Simulation summary

r²SCAN run on Pt8Cu3B2 in C2/m finished: Im ε_inter at ħω = 0.5 eV = 66, Im ε_inter at ħω = 0.75 eV = 52, Im ε_inter at ħω = 1 eV = 45, Im ε_inter at ħω = 1.25 eV = 33, Im ε_inter at ħω = 1.5 eV = 26, Im ε_inter at ħω = 2 eV = 21
r2SCAN+rVV10 run on C12H14N2OS in P-1 finished: S quadrupolar coupling constant CQ (absolute value) = 36.7 MHz, highest S NQR frequency = 20.3 MHz
r2SCAN+rVV10 run on ordered Cs₀.₅K₀.₅EuBi in No. 99 finished: in-plane electron effective mass m*ab = 0.76 m₀, c-axis electron effective mass = 0.72 m₀
r²SCAN run on NbBO₄ in No. 82 finished: electron effective mass for density of states calculations = 7.9 m₀, conduction-band effective DOS at 300 K = 5.6e+20 cm⁻³, energy distance from the lowest conduction band to the next = 0.39 eV, effective hole mass = 3.0 m₀, valence-band density-of-states effective mass = 11 m₀, Nv at 300 K = 9.1e+20 cm⁻³